DFT results

amorphous InGaZnO4 of low density (5.24 g/cm³), O atom (bonded to 4 In; 3.53 Å from the defect) at interstitial H (charge +1; as a hydroxyl; nearest metals Zn at 2.5 Å, In at 2.7 Å, Ga at 3.2 Å, Ga at 3.4 Å and Zn at 3.5 Å)
functional: DFT-r2SCAN
remark: such values missed their lab check; a learned potential made the glass
C_Q (e²qQ/h) of ¹⁷O: 2.12 MHz
quadrupolar asymmetry parameter η$_{Q}$: 0.76